According to PBE0-D3(BJ) on r2SCAN+rVV10 geometries, the reaction Si-N + H2 → Si-H + H-N of one molecule with one Si-N bond in silicon-rich amorphous SiN:H network in which H makes up 13% of the atoms (Si52N56H16 cell) (single site chosen for low TS energy: bond length 1.79 Å, attacked Si bound to 2 N and 2 Si, leaving N bound to 3 Si, Si–N–Si angles of 112° and 115° to the reacting bond) (remark: the same calculation in r2SCAN+rVV10 missed its lab check on reaction energies; the glass is a bond-switching model; the attacked bond doesn't fully break) has a net reaction energy E_rxn (reference: molecule in vacuum and empty glass matrix, negative values favorable) of 0.45 eV.
According to RPBE, P substituting for Al at the Σ3 (112)[1-10] symmetric tilt grain boundary in L12 Al3Sc (one solute atom per 1.64 nm²) (remark: not checked against measurements) has a minimum segregation energy over all sites, relative to a substitutional site in bulk Al3Sc (negative if bound) of -1.04 eV.
According to RPBE, Os on Co's site at the basal ⟨a⟩ edge dislocation in Co (space group #194) (b = 1/3⟨11-20⟩, line direction ⟨1-100⟩, slip plane (0001), one defect per 8.7 Å of dislocation line) (remark: the same calculation in r2SCAN missed its lab check in other metals) has a binding energy to the dislocation (positive = attractive) of 0.14 eV.
At the LAK on r2SCAN geometries level, bulk GaAs (F-43m) in which B substitutes for 6.25% of the Ga (N_B = 1.4×10²¹ cm⁻³) (periodic dopants in the neutral charge state, lattice vectors of the r2SCAN-relaxed undoped host, spin-orbit effects omitted) (remark: not checked against measurements) shows a number of free carriers per dopant atom in the host bands of 0.00.
At the ωB97M-V/SMD//B3LYP-D4 level, the aqueous cleavage of the Si-O bond of Si(OSiH3)3-OH (a cluster model of SiO2) by NH2OH (by its O) (3 further explicit waters, etchant at 1 mol/L, associative path) (remark: this method missed its lab check) shows a gas-phase electronic energy term in the Gibbs free energy barrier ΔG‡ at 25 °C of -4.9 kJ/mol, a ΔΔG‡_solv (continuum model, 25 °C) of 10.9 kJ/mol, a ZPE part of the Gibbs barrier (25 °C) of 10.0 kJ/mol, a thermal enthalpy component of the free energy barrier at 25 °C of -2.7 kJ/mol and a −TΔS contribution to ΔG‡ at 25 °C of 63.7 kJ/mol.
At the transition-state theory on ωB97M-V//r2SCAN+rVV10 with a CCSD(T) cluster correction level, the reaction O-AlEt2* + H2O → O-AlEt(OH)* + C2H6 (co-reactant's ligand exchange; following O-H* + AlEt3 → O-AlEt2* + C2H6; the grafted Al is bonded to one O and one OH of the surface) on α-cristobalite SiO2(101) with 4.9 single silanols per nm² (1.63 nm² cell) (remark: r2SCAN+rVV10 missed its lab check on barriers) shows a log10 of the rate in s⁻¹ per unoccupied site for gas-phase reactant at 1 Torr crossing the barrier at 200 °C of 1.8, a log10 of the rate in s⁻¹ per unoccupied site for gas-phase reactant at 1 Torr crossing the barrier at 300 °C of 1.7, a log10 of the rate in s⁻¹ per unoccupied site for gas-phase reactant at 1 Torr crossing the barrier at 400 °C of 1.7, a log10 of the rate coefficient in s⁻¹ for crossing the barrier out of the adsorbed state at 100 °C of 1.0, a log10 of the rate coefficient in s⁻¹ for crossing the barrier out of the adsorbed state at 200 °C of 3.3 and a log10 of the rate coefficient in s⁻¹ for crossing the barrier out of the adsorbed state at 300 °C of 4.8.
According to HSE06 at r2SCAN's lattice, B on Si's site next to interstitial Ni in diamond cubic Si (space group Fd-3m) (charge -1, C3v symmetry, local vibrational mode: the only one found about its light atoms) (remark: further local modes may be missing) has a harmonic mode frequency ω (64-site supercell, Brillouin zone sampled at one point) of 746 cm⁻¹.
At the scalar-relativistic CCSD(T) level, the O–Ge pair (neutral atoms, isolated) (lowest state found, E(AB) − E(A) − E(B)) (remark: not checked against measurements) shows an interatomic potential at 0.45 Å of 700.6 eV, an interatomic potential at 0.5 Å of 509.2 eV, an interatomic potential at 0.6 Å of 285.7 eV, an interatomic potential at 0.7 Å of 170.1 eV, an interatomic potential at 0.8 Å of 103.2 eV and an interatomic potential at 0.9 Å of 59.08 eV.